Simulation summary

Task: estimate the r2SCAN+rVV10 result for orthorhombic Ca2 In1 N1 (Cmcm).
Answer: mean imaginary relative permittivity ε″ due to interband transitions in the 800–2500 nm range 19.5, ⟨σ_abs⟩/V over the 700–1350 nm band for a small sphere in H₂O 5.5 μm² per μm³ and ⟨σ_abs⟩/V over the 400–700 nm band for a small sphere in H₂O 22.5 μm² per μm³

Task: estimate the r2SCAN meta-GGA result for tetragonal Cu1 Ga1 Mg2 Se4 (I-42m).
Answer: lattice thermal conductivity along the a axis at 300 K from the Boltzmann transport equation with r2SCAN 5.91 W m-1 K-1, κph(300 K) parallel to b from the Peierls–Boltzmann equation at the r²SCAN level 5.91 W m-1 K-1, c-axis lattice thermal conductivity at 300 K from the Boltzmann transport equation with r2SCAN 5.49 W m-1 K-1, phonon MFP at 50% of cumulative κL at 300 K from the Boltzmann transport equation with r2SCAN 95.0 nm, isotropic average of the lattice thermal conductivity tensor at 300 K without isotopic disorder (phonon Boltzmann equation, r2SCAN meta-GGA) 5.88 W m-1 K-1 and four-phonon contribution to the total scattering rate of heat-carrying phonons at 300 K (BTE, r2SCAN) 16.7 %

Task: estimate the r2SCANh result for triclinic La2 Mg3 O12 Sb2 Sr1 (P1).
Answer: optical permittivity ε_opt 3.69, lowest Γ-point optical vibrational wavenumber 77 cm^-1 and wavenumber of the highest vibrational mode at the Brillouin zone center with TO–LO splitting 767 cm^-1

Task: estimate the r2SCAN+rVV10 result for triclinic N2 O1 Ti2 (P1).
Answer: volume per atom 10.4 Å³/atom